Computed values

orthorhombic V₄C₃ (Cmmm) / DFT-HSE06 / density of states within about 0.4 eV of the Fermi level: 0.427 states/eV per atom
tetragonal HfMoNb (P4/nmm) / DFT-r2SCAN / density of states within about 0.4 eV of the Fermi level: 1.135 states/eV per atom
orthorhombic Cr₁₆Si₂Al₉ (Fmm2), distant dopant pair / DFT-r2SCAN / density of states within about 0.4 eV of the Fermi level: 0.726 states/eV per atom / interaction energy of the pair (negative for attraction): 0.105 eV
tetragonal Y₂Ni₄AlSi₃ (P-4m2), neutral silicon vacancy defect (4-fold site), calculated in a cell of 30 atoms / DFT-r2SCAN / density of states within about 0.4 eV of the Fermi level: 0.640 states/eV per atom
Sc4Pt3Ga (R-3m), In substituting for Ga, 1 in 4 / DFT-HSE06 / density of states within about 0.4 eV of the Fermi level: 0.433 states/eV per atom
Ti₂AlC MAX phase (P6₃/mmc), platinum substitutional on aluminum, 1 of 8 replaced / DFT-HSE06 / density of states within about 0.4 eV of the Fermi level: 0.357 states/eV per atom
monoclinic Hf₂PdNiSi₄ (Pm) / r2SCAN+rVV10 / density of states within about 0.4 eV of the Fermi level: 0.444 states/eV per atom
trigonal NbTi₂Si₃C₆ (P3m1), neutral niobium-on-silicon antisite (site 1 of 3), calculated in a cell of 48 atoms / DFT-HSE06 / density of states within about 0.4 eV of the Fermi level: 0.234 states/eV per atom
monoclinic Pd₂Au₈Ag (C2/m) / HLE17 / density of states within about 0.4 eV of the Fermi level: 0.260 states/eV per atom
triclinic Hf₄SSe₄Te₃ (P1), zirconium substitutional on hafnium (next to 2 Se and 4 Te), 1 of 8 replaced / DFT (LDA) / density of states within about 0.4 eV of the Fermi level: 0.204 states/eV per atom
VFeNiZn3 (I4/mmm) / DFT-PBEsol (remark: doubtful) / density of states within about 0.4 eV of the Fermi level: 0.805 states/eV per atom / spin polarisation near the Fermi level: -39.13 % / largest spin moment on one atom: 2.342 μB / energy of mixing from VNi2Zn3 and VFe2Zn3 in the P4/mmm structure: 53.32 meV/atom
tetragonal dizirconium silicide (I4/mcm) / HSE12 / density of states within about 0.4 eV of the Fermi level: 0.331 states/eV per atom
tetragonal Ti₄MnRh₃ (P4/mmm), iridium substitutional on rhodium (next to 1 Mn, 5 Rh and 8 Ti), 1 of 12 replaced / DFT-r2SCAN (remark: doubtful: the cells may differ in a second way, such as a distortion that only some of them made, so their differences needn't come from the stated change) / density of states within about 0.4 eV of the Fermi level: 0.734 states/eV per atom
monoclinic Sc₈As₃Se₄ (C2/m), sulfur substitutional on selenium (site 1 of 3), x_S = 25% / DFT-r2SCAN / density of states within about 0.4 eV of the Fermi level: 0.462 states/eV per atom
cubic Pd₆BiO₈ (Fm-3m), neutral palladium vacancy defect, calculated in a cell of 30 atoms / HSE12s / density of states within about 0.4 eV of the Fermi level: 0.010 states/eV per atom
tetragonal La₂Ni₃MnGe₄ (P-4m2), arsenic substitutional on germanium (site 1 of 3), 1 of 16 replaced / DFT-PBEsol / density of states within about 0.4 eV of the Fermi level: 0.618 states/eV per atom / spin polarisation near the Fermi level: 6.11 % / net spin moment of the cell: 10.42 μB / largest spin moment on one atom: 2.870 μB
trigonal InAl₂P₂Sb (P3m1) / DFT-HSE06 (remark: doubtful: the average over energy may be far from the value at the Fermi level itself, and can even change the other way) / density of states within about 0.4 eV of the Fermi level: 0.051 states/eV per atom
tetragonal SrNbIr (P4/nmm), zirconium substitutional on niobium, 1 of 8 replaced / DFT-r2SCAN / density of states within about 0.4 eV of the Fermi level: 0.787 states/eV per atom
orthorhombic molybdenum diphosphide (Cmc2₁) / MN15-L / density of states within about 0.4 eV of the Fermi level: 0.161 states/eV per atom
tetragonal Sc₁₀Ge₄N₃ (I4/mmm), neutral nitrogen vacancy defect (site 2 of 2), calculated in a cell of 34 atoms / DFT-HSE06 / density of states within about 0.4 eV of the Fermi level: 0.541 states/eV per atom
cubic Mn₃Fe₈Si₅ (Pm-3m), neutral silicon vacancy defect (site 2 of 3), calculated in a cell of 32 atoms / DFT-PBEsol / density of states within about 0.4 eV of the Fermi level: 0.729 states/eV per atom / spin polarisation near the Fermi level: 69.99 % / net spin moment of the cell: 14 μB / largest spin moment on one atom: 2.283 μB
tetragonal SrNi₂Si₂N (I4/mmm), calcium substitutional on strontium, 1 of 5 replaced / r2SCAN+SOC / density of states within about 0.4 eV of the Fermi level: 0.338 states/eV per atom
trigonal Ga₇AlN₆P₂ (P3m1), neutral phosphorus vacancy defect (next to 4 Ga), calculated in a cell of 48 atoms / DFT-PBEsol / density of states within about 0.4 eV of the Fermi level: 0.089 states/eV per atom
rhombohedral Ba₃CaNi (R-3m) / HSE03 / density of states within about 0.4 eV of the Fermi level: 0.737 states/eV per atom
tetragonal CaLa₉Y₂ (P4/mmm), neutral lanthanum vacancy defect (site 4 of 4), calculated in a cell of 24 atoms / DFT-PBEsol / density of states within about 0.4 eV of the Fermi level: 1.521 states/eV per atom
W3O8 (P2/c), Ta substituting for W (site 1 of 2), 16.7% Ta / r2SCAN+SOC (remark: doubtful: the average over energy may be far from the value at the Fermi level itself, and can even change the other way) / density of states within about 0.4 eV of the Fermi level: 0.320 states/eV per atom
trigonal IrGe₄ (P3₁21), magnesium substitutional on iridium, 1 of 6 replaced / rev-vdW-DF2 / density of states within about 0.4 eV of the Fermi level: 0.295 states/eV per atom
monoclinic Cs₂KCdF₆ (C2/m), neutral fluorine vacancy defect (4-fold site), calculated in a cell of 30 atoms / DFT-PBEsol / density of states within about 0.4 eV of the Fermi level: 0.533 states/eV per atom
Ge5Si9C2 (Pmm2), neutral Ge vacancy (next to 2 C and 2 Si), 32-atom cell / DFT-r2SCAN / density of states within about 0.4 eV of the Fermi level: 0.121 states/eV per atom
Ba2CaMg3 (P4/mmm), neutral B interstitial, 24-atom cell / DFT-PBEsol / density of states within about 0.4 eV of the Fermi level: 0.923 states/eV per atom
tetragonal Fe₅Co₄Ni (P4/m), neutral iron vacancy defect (next to 8 Co), calculated in a cell of 30 atoms / DFT-r2SCAN / density of states within about 0.4 eV of the Fermi level: 0.547 states/eV per atom / spin polarisation near the Fermi level: -54.23 % / net spin moment of the cell: 64.55 μB / largest spin moment on one atom: 2.999 μB
trigonal TiHf₄NbC₆ (P3m1), phosphorus substitutional on carbon (site 1 of 6), 1 of 24 replaced / DFT-HSE06 (remark: doubtful) / density of states within about 0.4 eV of the Fermi level: 0.145 states/eV per atom